First-principles data

Fe6AlGe (iron aluminum germanide) (P4/mmm); r2SCAN; magnetic moment: 1.43 μB per atom
U-Ir-Sn compound UIrSn (P-62m); r2SCAN (remark: the magnetic order is undecided); magnetic moment: 0.00 μB per atom
ScMoO4 (scandium molybdenum oxide) (P2/c); r2SCAN+U; magnetic moment: 0.00 μB per atom
Pb8Ti7SiO24 (Pm-3m); HSE06; magnetic moment: 0.00 μB per atom
CoSb16Si15Te48 (R3); r2SCAN+rVV10 (remark: the magnetic order is undecided); magnetic moment: 0.00 μB per atom
Zr3Pt3Sb4 (zirconium platinum antimonide) (I-43d); r2SCAN; magnetic moment: 0.00 μB per atom
ScRuGe (P-62m); r2SCAN; magnetic moment: 0.00 μB per atom
Au-Zn-Ga compound Au5ZnGa (Cm); r2SCAN; magnetic moment: 0.00 μB per atom
Sc-Co-Sn compound ScCoSn (Pnma); r2SCAN; magnetic moment: 0.00 μB per atom
Ti-Mn-Rh compound Ti3Mn2Rh (P-3m1); r2SCAN; magnetic moment: 0.09 μB per atom
SrCa3O4 (strontium calcium oxide) (Cmmm); r2SCAN; magnetic moment: 0.00 μB per atom
Sr7AgSn8F48 (I4/mmm); r2SCAN0 (remark: the magnetic order is undecided); magnetic moment: 0.02 μB per atom
MgCo7Si16 (magnesium cobalt silicide) (Fm-3m); r2SCAN; magnetic moment: 0.00 μB per atom
MgIn2Te2Se2 (C2); HSE06+D3; magnetic moment: 0.00 μB per atom
ZrTaSi (zirconium tantalum silicide) (I4/mmm); r2SCAN; magnetic moment: 0.00 μB per atom
Zr2Co2Ga (P4/mbm); r2SCAN; magnetic moment: 0.00 μB per atom
Y6In3O2 (yttrium indium oxide) (I4/mmm); r2SCAN+rVV10; magnetic moment: 0.00 μB per atom
Sc3AlO (scandium aluminum oxide) (Pm-3m); r2SCAN; magnetic moment: 0.00 μB per atom
Y11CrF36 (yttrium chromium fluoride) (P1); r2SCAN (remark: the magnetic order is undecided); magnetic moment: 0.06 μB per atom
RuNb8Mo3O32 (ruthenium niobium molybdenum oxide) (P1); r2SCAN (remark: the magnetic order is undecided); magnetic moment: 0.00 μB per atom
CuBe3S4 (I-42m); r2SCAN; magnetic moment: 0.00 μB per atom
wurtzite-stannite Ag2HgSnSe4; PBEsol; magnetic moment: 0.00 μB per atom
K2Mg3SnP4 (potassium magnesium tin phosphide) (C222); HSE06; magnetic moment: 0.00 μB per atom
Li2RhO3 (C2/m); r2SCAN (remark: the magnetic order is undecided); magnetic moment: 0.17 μB per atom
LaRh3Ge2 (lanthanum rhodium germanide) (P6/mmm); r2SCAN+rVV10; magnetic moment: 0.00 μB per atom
La3AlGe (lanthanum aluminum germanide) (Pmc21); r2SCAN; magnetic moment: 0.00 μB per atom
CaPb3Se4 (calcium lead selenide) (Cmmm); r2SCAN+rVV10; magnetic moment: 0.00 μB per atom
Ag12Zn12In11RuSe36 (Cm); r2SCAN+rVV10; magnetic moment: 0.00 μB per atom
TaVI6 (tantalum vanadium iodide) (R3); r2SCAN (remark: the magnetic order is undecided); magnetic moment: 0.50 μB per atom
Tl2TeS3 (Pnma); r2SCAN+rVV10; magnetic moment: 0.00 μB per atom
Mn6Zn2CN (P4/mmm); r2SCAN (remark: the magnetic order is undecided); magnetic moment: 0.58 μB per atom
Ca3AlN3 (calcium aluminum nitride) (P21/c); r2SCAN+rVV10; magnetic moment: 0.00 μB per atom